First-principles data

formula & space group & system & method & remark & result \\
\hline
O-site N dopant in amorphous InGaZnO (In/Ga/Zn = 4/1/1) & - & at an O position whose bonds to In were 2.05, 2.18, 2.26 and 2.46 Å long before the defect was created & HSE06 (relaxed in HSE06) & a learned potential made the glass; not checked against measurements, and a related check on crystals missed; the RPA puts such levels lower in energy; one site in one model & (+1/-1) level's depth below the conduction band minimum 0.39 eV \\
amorphous In-Ga-Zn-O (In:Ga:Zn = 1:3:2) & - & O atom (bonded to 2 Ga and 2 Zn at 1.87 to 2.08 Å), pristine structure from quench run 3 & HSE06 on r²SCAN geometries & such values missed their lab check; a learned potential made the glass; the sign means little, as η is near 1 & ¹⁷O quadrupolar coupling constant C_Q 2.45 MHz \\
gaseous GeH3(NHtBu) & - & name: (tert-butylamino)germane & ωB97X-D3(BJ) & - & ZPVE 4.434 eV \\
hydroxyl-terminated α-Al2O3(0001) (15.3 μ-OH/nm²) & - & band of the O-H stretch of weakly hydrogen-bonded OH bonded to two Al and Mo (one mode per cell) at the reacting site after the step O-H* + O-MoF5* → (O)2MoF4* + HF (earlier: MoF6 binds at O-H and loses F as HF), slab model with a cell area of 1.4 nm² & r²SCAN+rVV10 & such values missed their lab check in r2SCAN+rVV10; the product may have lower forms & harmonic vibrational wavenumber ν̃ 3768 cm^-1; harmonic wavenumber with deuterium substituted for hydrogen 2744 cm^-1 \\
the hcp Ti(0001) / bcc Mo(110) junction & - & the lowest in energy of 3 small samples, listed from the bottom up, matched at 14:15 surface cells, strained by up to 0.7%, close-packed rows parallel, with about 25% of the atoms exchanged at random between the two interfacial planes & LDA + Landauer transport & the same calculation in r2SCAN missed its lab check on sharp joins of pure metals; the mixing is imposed, and needn't be stable; may not be converged; its magnetic state is unsure & resistance–area product (RA) 2.08 fΩ m²; mean electron reflection probability for incidence from the lower Ti 56.6 %; mean probability of electron backscattering into the upper Mo for incidence from that side 74.2 %; ballistic Landauer conductance per unit area 0.3138 ×10¹⁵ S/m² \\
α-quartz SiO2 & P3221 & interstitial Fe, net spin 3 μB at charge -1 and 2 μB at charge -2, in a metastable form at charge -1 & DD-r²SCAN & such values missed their lab check & vertical emission energy for radiative capture of an electron by the defect in charge state -1 0.34 eV; vertical photoionisation energy for electron release from charge state -2 3.19 eV; Eem for hole capture at q = -2 (vertical, if radiative) 7.39 eV; vertical excitation energy from the VBM to the defect level, initial charge state -1 10.24 eV \\
I in place of one Si atom 3.2 Å below the Si-terminated Mo3Si(110) surface & - & - & rev-vdW-DF2 & this method missed its lab check on pure metals & ΔE for host + HI(g) → host with I replacing one Si + ½ H2(g) + Si(s) 4.61 eV \\
dissociation of MoO(OH)Cl2* into MoO2Cl2* and H* on Si-terminated hexagonal MoSi2(10-11) & - & - & RPBE//rev-vdW-DF2 & - & activation energy from the adsorbed reactant 0.72 eV \\
oxidative attack of aqueous HO2⁻ on the Si–H bond of SiHF2-H & - & 3 more waters included explicitly, 1 mol dm⁻³ etchant, oxidation proceeds stepwise & DLPNO-CCSD(T)/CBS//B3LYP-D4 plus ωB97M-V/SMD solvation & this method missed its lab check & Gibbs free energy of association of the separated reactants into the reactant complex at 25 °C 20.4 kJ/mol; ΔG for forming the first intermediate, an adduct, from the separate reactants at 25 °C -48.5 kJ/mol; relative free energy at 25 °C of the adduct formed as the second intermediate, with the sum of the isolated reactants set to zero 17.2 kJ/mol; Gibbs energy of the third transition state relative to the separated reactants (Si-O forms and Si-O breaks, 25 °C) 32.4 kJ/mol; G(INT3, adduct) − G(separated reactants) at 25 °C 8.7 kJ/mol; ΔG(isolated reactants → TS4 with 4 H transfers) at 25 °C 33.7 kJ/mol \\
[Pb(H2PO4)(H2O)4]+ in water & - & roughly square pyramidal, singlet, ligand bound by 1 phosphoryl O, protonated at phosphoryl O ×2; ligand, in any protonation state: phosphate & ωB97M-V/SMD//B3LYP-D4 with no outer waters & - & orbital energy of the HOMO -10.685 eV; LUMO level (possibly a diffuse orbital) 0.587 eV; continuum solvation free energy ΔG_solv -370.7 kJ/mol; molecular dipole moment referenced to the center of mass 7.83 D \\
lanthanum iridium arsenide LaIr2As2 & P4/nmm, no. 129 & after r2SCAN structural relaxation & LAK & - & ⟨vF⟩ 5.07 ×10⁵ m/s \\
reactant complex of the gas-phase abstraction Ru(CH2CHCHCH2)(PhEt) + H → Ru(cyclo[C(CHCH3)CHCHCHCHCH])(CH2CHCHCH2) + H2 & - & doublet; PhEt: ethylbenzene & r²SCAN-D4//ωB97X-D3(BJ) & not checked against measurements & enthalpy relative to the separated reactants at 298 K -95.0 kJ/mol \\